Ni2ZnGe2 in P-3m1 by phonons alone in r²SCAN, at 300 K → r2SCAN electron mean free path at 300 K 15.6 nm
TiVN in P4/nmm by phonons alone in r²SCAN, at 300 K → r2SCAN electron mean free path at 300 K 8.0 nm
Sc3GaN in Pm-3m by phonons alone in r²SCAN, at 300 K → r2SCAN electron mean free path at 300 K 9.1 nm
cubic Laves phase LaAl2 in Fd-3m by phonons alone in r²SCAN, at 300 K → r2SCAN electron mean free path at 300 K 3.9 nm